Simulation summary

Calculations on Sr$_4$Li$_3$AgAs$_4$ (strontium lithium silver arsenide) (Imm2) with DFT-PBEsol yield an average volume per atom of 23 Å^3/atom.

Calculations on V2Nb5 (R-3m) with DFT-PBEsol yield an average volume per atom of 16 Å^3/atom.

Calculations on Na$_2$CdTiO$_4$ (sodium cadmium titanium oxide) (I-4) with DFT-PBEsol yield an average volume per atom of 15 Å^3/atom.

Calculations on BaCu2Al (R-3m) with DFT-r2SCAN yield an average volume per atom of 23 Å^3/atom.

With TPSS, we obtain for ZrIn$_2$Ga intermetallic (I4/mmm) an average volume per atom of 20 Å^3/atom.

Calculations on B$_4$N$_3$P (Cm) (biaxially strained by -1% in the (001) plane) with DFT-r2SCAN yield an average volume per atom of 7 Å^3/atom.

With DFT-PBEsol, we obtain for Hg$_2$Be$_3$S$_5$ (mercury beryllium sulfide) (R3m) an average volume per atom of 18 Å^3/atom.

Calculations on CaCuO2 (P4/mmm) (+3% biaxial strain in the (100) plane) with DFT (LDA) yield an average volume per atom of 11 Å^3/atom.